Calculated properties

Calculations on randomly placed Rh vacancies in RhSi (Pnma) (12.0 per 100 lattice sites, or 24% of the Rh sites) with PBEsol yield a d_min(Rh–Rh) of 2.77 Å, a closest Rh···Si contact of 2.28 Å and a d_min(Si–Si) of 2.38 Å. With harmonic transition-state theory on r2SCAN+rVV10//rev-vdW-DF2, we obtain for the reaction CH3CH2CH2CH3* → CH3CH2CH2CH2* + H* on Rh(111) (remark: the same calculation in rev-vdW-DF2 missed its lab check on barriers; the slab's lower magnetic state isn't used) a log₁₀ of the forward rate constant kf (s⁻¹) at 200 °C of 7.0, a log₁₀ of the forward rate constant kf (s⁻¹) at 300 °C of 7.9, a log₁₀ of the forward rate constant kf (s⁻¹) at 400 °C of 8.6, a log10(k_rev/s⁻¹) at 300 °C, per site at unit coverages of 7.4 and a log10 of the reactive sticking coefficient at 300 °C of -1.2. With LDA, we obtain for rhombohedrally stacked 8-layer MoSe2 with the layer sequence AbA BcB CaC AbA BcB CaC AbA BcB (stacking notation starts at the bottom, capitals mark anions) (remark: not checked against measurements) a vertical distance between the adjacent surface atomic planes of layers 7 and 8, counted from the bottom of 3.042 Å. With ωB97X-D3(BJ), we obtain for gaseous Co(SiCl3)(CO)4 (name: tetracarbonyl(trichlorosilyl)cobalt) an internuclear separation R(Co–Si) of 2.238 Å, a shortest center-to-ligand Co-C distance of 1.801 Å, a largest Co–C separation between centre and ligand of 1.816 Å, a smallest angle between two Co–C bonds at the same Co atom of 96 °, a largest angle subtended at Co by two C atoms of 119 ° and a smallest C–Co–Si bond angle of 84 °. With r2SCAN on HSE06 geometries, we obtain for C on N's site next to C on N's site in Si2N2O (Cmc21) (charge +1, spin 1/2, about C1 symmetry, nucleus: O with 2 Si at 1.59 to 1.63 Å, 2.77 Å from the atom with the most spin) (remark: this charge is never the stable one) a CQ(¹⁷O) of -4.60 MHz and a Voronoi atomic spin population ρ of 0.028 electrons. With r²SCAN, we obtain for an In atom (bonded to 5 O at 2.06 to 2.25 Å) in amorphous In-Ga-Zn-O (In:Ga:Zn = 4:1:1) (melt-quench model no. 2, without defects) (remark: such values missed their lab check, which had only other elements; a learned potential made the glass) a C_Q(¹¹⁵In) of -81 MHz and an EFG tensor asymmetry of 0.09. With r²SCAN, we obtain for an O vacancy with one extra F atom near the interface between (001)-oriented bixbyite In2O3 and an amorphous Al2O3 overlayer (in bixbyite In2O3, 7.3 Å from interface 1) (remark: one site in one model; not checked against measurements) a ΔEr (exothermic if negative) for passivation with F2 molecules as the atom source or sink, at εF = midgap of In2O3 (bixbyite) of -4.13 eV and a passivation reaction energy (negative if exothermic) from HF, releasing 1/2 H2 (Fermi level at mid-gap of bixbyite In2O3) of -1.32 eV. With HSE06 ΔSCF on r2SCAN geometries, we obtain for Hf on Si's site next to interstitial O in α-quartz SiO2 (P3221) (charge 0, atom: Hf with 5 O at 1.92 to 2.14 Å, part of the defect) (remark: such values missed their lab check, which had only other elements; the frozen core may make Hf's shifts 10 to 20% too large) a Hf 4f BE shift referenced to the hafnium-on-silicon defect with charge 0 of 0.17 eV. Calculations on a Ga atom (bonded to 5 O; 3.88 Å from the defect) at interstitial H (charge -1; as H on metal; nearest metals In at 2.1 Å, In at 2.1 Å, Zn at 2.7 Å, Ga at 2.7 Å and In at 2.7 Å) in amorphous InGaZnO4 with HSE06 on r2SCAN geometries (remark: such values missed their lab check; a learned potential made the glass; usually not the lowest form at this charge; the sign means little, as η is near 1) yield a ⁷¹Ga quadrupole coupling C_Q (eQV_zz/h) of -20.6 MHz. With HSE06 on r2SCAN geometries, we obtain for an In atom (neighbours O at 2.05, 2.11, 2.13, 2.13, 2.16 and 2.39 Å; nearest metal Ga at 3.10 Å; 4.7 Å from the defect) at an O vacancy holding one H (charge 0; as H on metal; the missing O was bonded to 2 In and 1 Ga; nearest metals Ga at 1.8 Å, In at 2.2 Å, In at 2.3 Å, Ga at 3.0 Å and Ga at 3.4 Å) in In-Ga-O in the amorphous phase (In:Ga at. ratio 1:2) (remark: a learned potential made the glass; this form is never the stable one in HSE06) a Ns↑ − Ns↓ in the atom's PAW sphere of 0.002 electrons, a np↑ − np↓ within the atomic PAW sphere of 0.001 electrons and a local d spin magnetization in the PAW sphere of 0.001 electrons. With r²SCAN, we obtain for a freestanding 3.11-nm-thick (111)-oriented thin film of Ir (Fm-3m) (thickness: 14 atomic layers, top-side adsorbate: ordered O at 7.8 atoms/nm², temperature: 300 K, transport direction: [10-1], partitioning: atomic-sphere projection) a relative contribution of atomic layer 12 from the top to the ballistic conductance of 6.4 %, a relative contribution of atomic layer 13 from the top to the ballistic conductance of 7.9 % and a relative contribution of atomic layer 14 from the top to the ballistic conductance of 9.2 %. With ωB97X-D3(BJ), we obtain for gaseous PH(OMe) (name: hydrido(methoxo)phosphorus) a r(P-H) (center to ligand) of 1.421 Å, an internuclear separation R(P–O) of 1.640 Å and a H–P–O valence angle of 94 °. With r²SCAN, we obtain for the 17 O atoms (those within 4 Å of the defect) at an O vacancy holding two H (charge 0; as two H on metals; the missing O was bonded to 2 Ga and 1 Zn; nearest metals Ga at 1.7 Å, Zn at 1.9 Å, Ga at 2.9 Å, Zn at 3.4 Å and Zn at 3.6 Å) in Ga-Zn-O in the amorphous phase (Ga:Zn at. ratio 1:5) (remark: not checked against measurements; a learned potential made the glass; includes a lasting rearrangement of the glass) an average O 1s XPS binding-energy shift (initial-state approximation, referenced to the same atoms without the defect) of -0.29 eV. With HSE06 on r2SCAN+rVV10 geometries, we obtain for a vdW heterojunction of 1L PtSe2 on 1L HfS2 with antiparallel AbC-BaC stacking order (atomic planes listed from the bottom, A/B/C for anions, layers strained to share one in-plane unit cell) (remark: not checked against measurements) a Γ-point valence band edge referenced to the upper vacuum level of -6.020 eV, a contribution of layer 1 from the bottom to the valence band maximum of 0.00 %, a contribution of layer 2 from the bottom to the valence band maximum of 100 %, a CBM at M vs. vacuum (top surface) of -5.015 eV, a fraction of the CBM state localized on layer 1 from the bottom of 100 % and a fraction of the CBM state localized on layer 2 from the bottom of 0.00 %. Calculations on gaseous W(PF3)6 with ωB97M-V//PBE0-D3(BJ) yield a ground-state 2S+1 of 1. Calculations on diffusion of the Si vacancy along the (011) twin boundary in C54 TiSi2 (with a the shortest axis and c the longest) with r²SCAN (remark: not checked against measurements) yield a migration energy along [100] of 0.62 eV, a migration energy along [01-1] of 0.77 eV, a migration barrier along the easiest direction, referenced to bulk of 0.23 eV and a migration barrier in the easiest direction minus the bulk's, plus the segregation energy of -0.14 eV. With transition-state theory on rev-vdW-DF2//r2SCAN+rVV10, we obtain for the reaction Ru(EtCp)2 → C14H17Ru* + H* (by C-H scission, on the surface's metal atoms; Ru(EtCp)2 = bis(ethylcyclopentadienyl)ruthenium) at a full inhibitor layer of 1,3-dimethylimidazol-2-ylidene (bound by IMe → C5H7N2* + ½ H2; 3.4 per nm²), less one molecule per cell, on TiN(100) (clean surface) (in-plane cell area 1.78 nm², pressure of the gas 10 Pa) (remark: not checked against measurements; a higher saddle may lie on the way; an unconfirmed saddle; other bonds change too; with estimated vibrations) a base-10 logarithm of the reverse rate coefficient in s⁻¹ at 250 °C of 6.1. With harmonic transition-state theory on r2SCAN+rVV10//rev-vdW-DF2, we obtain for splitting of SiH2CH3* into co-products CH3* and SiH2* on the (110) face of molybdenum (remark: the same calculation in rev-vdW-DF2 missed its lab check on barriers) a log₁₀ of the forward rate constant kf (s⁻¹) at 200 °C of 0.7, a log₁₀ of the forward rate constant kf (s⁻¹) at 300 °C of 2.6, a log₁₀ of the forward rate constant kf (s⁻¹) at 400 °C of 4.0 and a log10(k_rev/s⁻¹) at 300 °C, per site at unit coverages of 1.9. With PBEsol, we obtain for substitutional Sb on the As site in zinc blende GaAs (neutral charge state) a diagonal element of the isotropic on-site force-constant matrix of Sb of 10.9 eV/Å². Calculations on the gas-phase dissociation Zr(vinyl)4 → Zr(vinyl)3 + C2H3 with ωB97M-V//ωB97X-D3(BJ) (remark: not checked against measurements) yield a bond dissociation energy at 0 K of 3.24 eV. Calculations on aqueous Si-N bond scission in SiF3-NHSiH3 (a cluster representing silicon nitride) by HF in the presence of H3O⁺ (associative reaction path, 1 M etchant as a preformed complex, 3 added explicit waters) with LC-ωPBE-D3(BJ)/SMD//B3LYP-D4 (remark: this method missed its lab check; the vibrations don't confirm a saddle) yield a relative Gibbs energy of TS1 (Si-F bond forming and H transfer, 25 °C, separated reactants taken as zero) of 39.3 kJ mol⁻¹. Calculations on the cleavage of one H atom from adsorbed CH3CH to form CH3C* and H* on the Sc/Si termination of ScSi(010) (axes chosen so that c < a < b) with optB88-vdW//rev-vdW-DF2 (remark: the same calculation in rev-vdW-DF2 missed its lab check) yield an ETS − EIS, with the adsorbed reactant as initial state of 0.83 eV. Calculations on gaseous ZnMe2(OMe2)⁺ (doublet, cation of: (dimethyl ether)dimethylzinc) with ωB97X-D3(BJ) yield a Hirshfeld charge q(Zn) of 0.57 e, a minimum Hirshfeld partial charge on any one CH3 ligand of -0.03 e, a max. Hirshfeld charge on one Me ligand of 0.13 e, a Hirshfeld charge on the dimethyl ether ligand of 0.33 e, a net Hirshfeld spin population at the Zn site of 0.13 and a lowest integrated Hirshfeld spin density on a single CH3 ligand of 0.25. With rev-vdW-DF2, we obtain for the Si-terminated CoSi2(111) surface with one Si atom at 4.5 Å depth replaced by Sb a vertical offset of Sb above the highest atoms of the clean substrate of -4.49 Å, a shift of Sb from its lattice site of 0.05 Å, a shortest Sb–Co distance of 2.42 Å, a shortest Sb–Si distance of 2.76 Å, a Bader effective charge of Sb of 0.34 e and a maximum host-atom displacement of 0.20 Å.